CuLaBaS3 in Pnma, No. 62, (101)-oriented surface, S termination above S by r²SCAN → outer atoms move out from slab middle (S) -0.22 Å
NbCu2KSe4 in Ama2, No. 40, H in an interstitial position (H_i) by HSE06 → transition level above valence band (+1/-1) 1.29 eV, transition level below conduction band (+1/-1) 0.93 eV
In3AgRh2Y3 in P-62m, No. 189, (10-10)-oriented surface, YAgIn termination above In by r²SCAN → work function 3.81 eV
BaCoGa in P21/m by r2SCAN+rVV10 → energy of formation -0.16 eV/atom
CuGaTe0.75Se1.25 in I-42d, random alloy by HSE06 → theoretical band gap 1.23 eV
CaSrBr4 in P2/m, No. 10 by r2SCAN+rVV10 → layer electron affinity 2.35 eV, layer thickness between outermost nuclei 3.18 Å, layer strain when freed 0.0 %, layer spacing in the crystal 6.22 Å, shortest contact between layers 3.90 Å
pyroxene ZnCaGe2O6, (110)-oriented surface, GeO2 termination above O, from the bulk band edges by r²SCAN → ionization energy 8.07 eV
Co2TbB2 in I4/mmm, No. 139, (001)-oriented surface, a half layer of Tb termination above B by r²SCAN → surface energy 2.08 J/m2
AlFe3Sc2 in P63/mmc, No. 194, (10-11)-oriented surface, a half layer of Al termination above ScFe by r²SCAN → outer atoms move out from slab middle (Al) -0.14 Å
TaY3O7 in C2221, No. 20, F at the O position (FO), multiplicity 8, Wyckoff letter c, fractional position 0.18, 0.37, 0.54 by r2SCAN with HSE06 band edges → unpaired electrons (charge +1) 0.00, unpaired electrons (charge 0) 1, unpaired electrons (charge -1) 0.00
TiCaTeO6 in P312, No. 149, Li at the Ca position (LiCa) by HSE06 → transition level above valence band (0/-1) 0.82 eV, transition level below conduction band (0/-1) 3.47 eV
RuSbS in P21/c, No. 14, Se at the S position (SeS), under the most favorable growth conditions for the defect by r2SCAN with HSE06 band edges → formation energy with Fermi level in mid gap 0.12 eV
KH2PO4 in Fdd2, No. 43, single H ↔ O site swap, charge: 0 by r²SCAN (remark: ends as another defect, in which an exchanged atom lies far from the site that it was given) → energy to exchange two nearby atoms 5.70 eV
TaCu2AgSe4 in P-42m, No. 111, Ta-on-Cu antisite (TaCu) by r2SCAN+rVV10 with HSE06 band edges → zero phonon line (electron capture at charge +1) 1.28 eV, relaxation energy (electron capture at charge +1) 0.03 eV, emission peak if radiative (electron capture at charge +1) 1.25 eV, emission width at 300 K (electron capture at charge +1) 0.09 eV
Al3Au2Sr in C2/m, No. 12, (001)-oriented surface, a half layer of Sr termination above Au by r²SCAN → work function 3.15 eV
CuYO3 in Pnma, No. 62, (110)-oriented surface, a half layer of O termination above a half layer of O and Y by r²SCAN → surface energy 1.50 J/m2
huanzalaite (WMgO4), Al at the Mg position (AlMg) by r2SCAN with HSE06 band edges (remark: further charges may be stable) → unpaired electrons (charge +1) 0.00, unpaired electrons (charge 0) 1
LaCuHf2N4 in Cmcm, self-trapped electron by r²SCAN (remark: no self-trapped carrier was found) → trapping energy 0.00 eV
Ge3TeSe2 in P3m1, No. 156, hole self-trapping by r2SCAN+rVV10 (remark: no self-trapped carrier was found) → trapping energy 0.00 eV
PbGd2At2 in P-3m1, No. 164 by r2SCAN+rVV10 → net moment 0.00 μB/atom
FeBa12Si3S20 in Pm, No. 6, (010)-oriented surface, 2 Ba termination above S, from the bulk band edges by r2SCAN+rVV10 → electron affinity 3.05 eV
(Ca0.75Sr0.25)2N in R-3m, No. 166, random substitutional alloy by r2SCAN+rVV10 → energy of formation -0.87 eV/atom
Al4Bi2O9 in Pbam, No. 55, vacancy on the O sublattice (VO), 4g site at (0.14, 0.07, 0) by r2SCAN with HSE06 band edges (remark: further charges may be stable) → transition level above valence band (+2/+1) 2.43 eV, transition level below conduction band (+2/+1) 1.66 eV, transition level above valence band (+1/0) 2.68 eV, transition level below conduction band (+1/0) 1.42 eV
MgCaSrSbAs in Cmc21, No. 36, O at the As position (OAs) by r2SCAN+rVV10 with HSE06 band edges → zero phonon line (hole capture at charge 0) 1.11 eV, relaxation energy (hole capture at charge 0) 0.42 eV, mean phonon energy (hole capture at charge 0) 29 meV, lower bound on the Huang Rhys factor (hole capture at charge 0) 14.6, classical barrier to nonradiative capture (hole capture at charge 0) 0.28 eV, emission peak if radiative (hole capture at charge 0) 0.69 eV
Zr3Ca2O8 in C2/m, No. 12, Li at the Ca position (LiCa) by r2SCAN with HSE06 band edges (remark: further charges may be stable) → transition level above valence band (0/-1) 1.21 eV, transition level below conduction band (0/-1) 4.18 eV
monoclinic HfO2 in P21/c, S on O's site next to interstitial F by PBE0 (remark: S_O–F_i(+6) can rearrange into a lower defect; S_O–F_i(+6) may not be converged; S_O–F_i can rearrange into a lower defect; the host may rearrange around S_O(+6); S_O(+6) may not be converged; the host may rearrange around F_i(0); F_i can rearrange into a lower defect) → binding energy (positive if they attract) (S_O(+6) + F_i(0) → S_O–F_i(+6)) 1.98 eV
InBiSe3 in R3m, No. 160, Sn at the Bi position (SnBi), under the most favorable growth conditions for the defect by r2SCAN+rVV10 with HSE06 band edges → formation energy with Fermi level in mid gap 0.15 eV
B1 PbSe, F at the Se position (FSe) by DD-RSH-CAM (remark: further charges may be stable) → transition level above valence band (+1/0) 0.53 eV, transition level below conduction band (+1/0) 0.00 eV
Mn3Ir in P63/mmc, (10-11) surface, ending in 2 Mn over MnIr by r²SCAN → work function 4.02 eV
LaCu0.375Al0.625O3 in R-3c, random alloy by r²SCAN → mean nearest neighbour distances (Cu–O) 1.96 Å, mean nearest neighbour distances (Al–O) 1.91 Å
UBaSi2O8 in Cmcm, No. 63, (010)-oriented surface, O termination above Ba, from the bulk band edges by HSE06 → electron affinity 3.12 eV
Ti6PdSb in Pm-3 by r²SCAN → states at Fermi level with spin-orbit coupling 0.75 per eV per atom